formula & system & functional & remark & result \\
\hline
the intrinsic stacking fault on (111) in a random fcc Ir0.5Pt0.5 alloy & without segregation & RPBE on r2SCAN geometries & the same calculation in r2SCAN missed its lab check & fault energy γ 309 mJ/m² \\
gas-phase insertion reaction of SiH₂ with SiH(CH₃)₃ giving CH₃SiH₂SiH(CH₃)CH₃ & - & ωB97X-D3(BJ) & - & Si–C interatomic distance for the bond that reacts in the first reactant 1.87 Å; MBO(Si–C) for the reacting bond in the first reactant 1.11; Hirshfeld charge of Si in the first reactant 0.36 e \\
the aqueous cleavage of the Si-O bond of Si(CH3)3-OH (a cluster model of a low-k organosilicate) by HF2⁻ & 3 further explicit waters, etchant at 1 mol/L, direct path with no adduct & ωB97M-V/C-PCM//B3LYP-D4 & this method missed its lab check & ΔG of the reactant complex vs. separated reactants (25 °C) 22.7 kJ/mol; ΔG(separated reactants → TS, 25 °C) for concerted Si–F formation, Si–O cleavage and H transfer 94.8 kJ/mol; product-complex free energy at 25 °C, referenced to the free reactants 28.9 kJ/mol \\
gaseous Hf(SH)2⁺ & doublet, cation of: bis(sulfanyl)hafnium & ωB97X-D3(BJ) & - & Hirshfeld charge on Hf 0.91 e; least positive Hirshfeld charge on one sulfanyl ligand 0.03 e; most positive Hirshfeld charge on one sulfanyl ligand 0.06 e; Hirshfeld ρs(Hf) 0.95; lowest Hirshfeld spin population on one sulfanyl ligand 0.01; highest Hirshfeld spin population on one sulfanyl ligand 0.04 \\